According to r2SCAN, the 193Ir Mössbauer effect in Ir$_2$La$_3$Mg$_3$Pd (space group P$\bar{6}$2m) has an Ir IS vs. Ir metal of 2.34 mm/s.

At the r2SCAN level, BiCSc$_2$ (space group R$\bar{3}$m) shows a plasma frequency ω$_p$ of 4.25 eV, a √⟨v_F²⟩ of 6.97 ×10⁵ m/s, a ρ$_{0λ}$ product of 22.9 ×10⁻¹⁶ Ω m², an ω$_p$,min of 1.25 eV, a maximum plasma frequency of 5.13 eV and a resistivity scaling figure of merit ρλ for the best axis of 16.1 ×10⁻¹⁶ Ω m².

At the r2SCAN level, CaMnPd$_6$ (space group P4/mmm) shows a maximum ρλ over the transport axes of 23.3 ×10⁻¹⁶ Ω m².

According to HSE06, Cl$_6$F$_2$Ir (space group P2$_1$/c) has a calculated band gap of 1.67 eV.